DFT results

Formula; Symmetry; System; Functional; Remark; Result; experiment
La-Pt-Au compound LaPtAu3; Imm2; -; PET-MAD-S 1.6 (machine-learned potential); doubtful: the cell and its end members may not have kept one structure; alloy formation enthalpy from the I4/mmm parent compounds LaAu4 and LaPt4 1.588 meV/atom; -
Au4Cu; I4/mmm; -; PET-MAD-S 1.6 (machine-learned potential); -; formation energy per atom 0.0 eV atom⁻¹; -
tin tantalum vanadium sulfide SnTaVS6; Cm; isolated sheet, thickness 1 layer; r2SCAN+D3(BJ); -; "spin polarization ratio near the Fermi energy 90.24 %; largest local magnetic moment (spin contribution) 1.673 μ_B"; -
Ca-Y-Pt-In compound CaYPt4In2; P-6m2; -; HSE; -; DOS near EF (about ±0.2 eV) 0.368 states/eV per atom; -
DyHg; Pm-3m; (110) surface, 7.8 Å film; r²SCAN; doubtful: the cells may be in different spin or electronic states, so their differences needn't come from the stated change; net magnetization 2.5 μB per atom; -
Hf-Co-Zn compound HfCo6Zn5; -; thin film exposing the (010) face, approx. thickness: 12 Å, orientation: {110} (parent cubic basis), substitution: In for outermost Zn; HSE; -; DOS near EF (about ±0.2 eV) 0.296 states/eV per atom; -
barium titanium oxide BaTiO3; C2/c; -; HISS; -; calculated energy band gap 6.7 eV; BaTiO3 (tetragonal, P4mm): band gap = 3.3 eV
uranium nickel arsenide UNi2As2; P4/nmm; -; DFT-LDA; -; "DOS near EF (about ±0.2 eV) 1.911 states/eV per atom; spin polarization ratio near the Fermi energy 73.53 %; largest local magnetic moment (spin contribution) 1.844 μ_B"; -
neodymium rhodium phosphide NdRh2P2; P4/nmm; -; GGA-PBEsol; -; net magnetization 0.7 μB per atom; -
t-LaVO4; -; K substituting for vanadium, 1 out of 6; mBEEF; -; "total spin magnetic moment of the cell 4 μ_B; largest local magnetic moment (spin contribution) 0.733 μ_B"; -
Co2Ag2Cu; C2/m; (001) surface, 16.6 Å film; GGA-PBEsol; -; "average nearest-neighbor distance 2.462 angstrom; slab thickness d between the centres of the outermost atoms 15.37 angstrom; minimum atomic pair distance r_min 2.292 angstrom"; -
yttrium scandium aluminum oxide Y16Sc3Al5O36; P1; -; MACE-MPA-0+D3(BJ) (machine-learned potential); -; volume 14 Å^3/atom; -